Computed values

1. orthorhombic Co6InMn5 [Cmmm]: SevenNet-l3i5 (machine-learned potential) atomic volume 13 Å3/atom
2. cubic Fe4HfPt [F-43m], parallel spin configuration: WC calculated band gap Eg 0.0 eV
3. monoclinic Co2Ti5 [C2/c]: DFT (r2SCAN) a-axis length 13.65 Å, b-axis lattice constant 5.575 Å, c lattice constant 5.619 Å, volumetric mass density 5.556 g/cm³, nearest-neighbor distance averaged over all atoms 2.329 Å, conventional-cell β 92.98 degrees
4. orthorhombic BaCu4Se3 [Cmcm]: optPBE-vdW (remark: doubtful: it includes the strain energy of another functional's geometry) ΔHf -0.6 eV atom⁻¹